First-principles data

monoclinic Al₁₃Os₄ in #12, sheared by +1.2% between the [001] and [010] axes by PET-OMAD-S (machine-learned potential) => ΔE vs. the undeformed cell 0.539 meV atom⁻¹, shear stress component 0.963 GPa
cubic CoS₆Sr₂W in #225, external pressure of 8 GPa by DFT-PBE => largest local magnetic moment (spin contribution) 0.756 Bohr magnetons
orthorhombic MoNbS₈Sn₂ in #25, under biaxial strain of +2.25% in the (010) plane by PBE+D3(BJ) => density of states within about 0.4 eV of the Fermi energy 0.436 states/eV per atom, ΔE vs. the undeformed cell 8.715 meV atom⁻¹, ⟨σ∥⟩ (tension positive) 3.034 GPa
willemite-II trisilicon tetranitride, external pressure of 16 GPa by DFT-PBEsol => lattice parameter along the a axis 6.338 Å, calculated density 3.660 g/cm³, mean nearest-neighbour (NN) spacing 1.718 Å, minimum first-shell distance around N 1.718 Å, distance from nitrogen to the furthest atom in its first coordination sphere 1.718 Å, volumetric strain -5.428 %; vs expt.: Si3N4 (phase not stated) at ambient pressure: density = 3.187 g/cm³
trigonal Nb₂S₃Se in #156 by PBE+D3(BJ) => Voigt–Reuss–Hill shear modulus 20.75 GPa, VRH Young's modulus 55.18 GPa, elastic stiffness c11 169.7 GPa, elastic stiffness c12 60.45 GPa, elastic stiffness c13 11.54 GPa, elastic stiffness c33 60.92 GPa
monoclinic GeO₇SiY₂ in #8, +3% strain along [001], no Poisson relaxation by DFT-r2SCAN => calculated minimum direct band gap 5.006 eV
monoclinic C₆Hf₅Zr in #12 by PW91 => density of states within about 0.4 eV of the Fermi energy 0.147 states/eV per atom
cubic HfO₂ (hafnium dioxide) in #205 by DFT-HSE06 => calculated minimum direct band gap 5.979 eV; vs expt.: HfO2 (phase not stated): smallest direct gap = 5.9 eV